Simulation summary

Calculations on Co3NiSi8 (Cmmm) (+1% [100] uniaxial strain) with DFT (PBE) yield a maximum first-shell bond length around cobalt of 2.335 Å and an average transverse strain of -0.311 %.

With DFT (r2SCAN), we obtain for CoV2Se4 (C2/m) (+1% [100] uniaxial strain) a maximum first-shell bond length around cobalt of 2.465 Å and an average transverse strain of -0.201 %.